DFT results

r2SCAN gives single-layer GeS with the SnS-type structure (at -1% biaxial strain, in a form with the cell's two metals shifted opposite ways, on the polar form's lattice) (remark: not checked against measurements) an energy relative to the polar form of 256.09 meV per 4-atom cell.